[RPBE ΔSCF on r²SCAN+rVV10 geometries] bare W(110), N atom (in C2H6N; bonded to 2 C, and to 2 W of the surface) of the adsorbed product of the step Hf(NMe2)4 → Hf(NMe2)3* + NMe2*, coverage 0.88 per nm² (remark: not checked against measurements; the product may have lower forms): N 1s core-level shift relative to N bonded to 2 C and Hf in gas-phase Hf(NMe2)4 (adsorbate-free surface's work function added) = 0.46 eV
[r²SCAN ΔSCF on HSE06 geometries] Al2O3 on Al0.25Ga0.75N(0001), N atom (bonded to 4 Ga at 1.93 to 1.95 Å; 1.5 Å into the Al0.25Ga0.75N from the interface at the Ga face (0001) of Al0.25Ga0.75N) in a stack (remark: atoms' shifts narrowly missed their lab check; one small model of the interface; the glass has partly ordered): ΔE_B(N 1s) referenced to the average line position inside the Al0.25Ga0.75N = 0.13 eV
[PBEsol ΔSCF on r²SCAN+rVV10 geometries] CoSi2(111) without adsorbates, its outer trilayer consisting of one Co plane between two Si planes, N atom (bonded to 2 C and Zr) of intact adsorbed Zr(NEtMe)4, adsorbed at an areal density of 0.91/nm² (remark: not checked against measurements; the hole is probably overscreened in this small cell): core-level N 1s binding-energy shift (relative to N bonded to 2 C and Zr in gaseous Zr(NEtMe)4, after adding the adsorbate-free surface's work function) = 0.53 eV
[HSE06 ΔSCF on r²SCAN+rVV10 geometries] bare Si(100), with buckled dimers (p(2×2)), N atom (in NH2; bonded to 2 H, and to Si of the surface; one of 2 alike) of reacted N2H4 (split into 2 × NH2 (on Si)), coverage 0.85 per nm² (remark: not checked against measurements; other products may be lower): N 1s core-electron binding energy shift (ΔCEBE) relative to N bound to 2 H and N in an isolated N2H4 molecule = -2.78 eV
[HSE06 ΔSCF] slab of GaN with SiO2-covered polar faces, N atom (bonded to 4 Ga at 1.94 to 2.05 Å; 2.0 Å from the defect's centre; 1.2 Å into the GaN from the interface at the Ga face (0001) of GaN) at a Ga dangling bond (backed by three N) (charge 0; spin moment 1 μB; 0.6 Å into the GaN from the interface at the Ga face (0001) of GaN) in a stack (remark: atoms' shifts narrowly missed their lab check; one small model of the interface; the mean of any spin-split line): N 1s core-level shift relative to the mean binding energy inside defect-free GaN = 0.10 eV
[HSE06 ΔSCF] SiO2 on Si3N4, N atom (bonded to 3 Si at 1.71 to 1.76 Å; 1.8 Å from the defect's centre; 2.2 Å into the amorphous Si3N4 from the interface) at a Si dangling bond (backed by two N and one O) (charge +1; 1.9 Å into the amorphous Si3N4 from the interface) in a stack (remark: atoms' shifts narrowly missed their lab check; one small model of the interface): nitrogen 1s binding energy minus its average over the interior of the amorphous Si3N4 lacking the defect = 1.37 eV
[r²SCAN ΔSCF] cubic Sc2O3 (space group Ia-3, No. 206), vacancy–N complex (V_O–N_O), charge -1, atom: N with 4 Sc at 2.05 to 2.10 Å, part of the defect (remark: such values missed their lab check): N 1s core-level binding energy shift relative to substitutional N on the O site in charge state -1 = 0.01 eV, initial-state component of the N 1s XPS chemical shift, referenced to nitrogen substituting for oxygen in the -1 charge state = 0.07 eV, final-state screening term in ΔE_B(N 1s) relative to N_O(q = -1) = -0.06 eV
[PBEsol ΔSCF on r²SCAN+rVV10 geometries] hydroxylated (-111) surface of monoclinic ZrO2 with 4.5 bridging OH groups per nm², N atom (in C12H33HfN4; bonded to 2 C and Hf, and to Zr of the surface) of reacted Hf(NEtMe)4 (turned into C12H33HfN4 (with H from the slab, on O and Zr)), adsorbed at an areal density of 0.75/nm² (remark: not checked against measurements; other products may be lower): N 1s binding energy shift vs. N bound to 2 C and Hf in gaseous TEMAH = -0.26 eV